Computed values

Formula; Case; Functional; Remark; Reaction energy (from the separated reactants to the adsorbed products, with the surface annealed) [eV]
clean W(110); reaction AlCl3 → AlCl2* + Cl*, slab cell with a surface area of 1.13 nm²; optB88-vdW//r2SCAN+rVV10; not checked against measurements; -2.68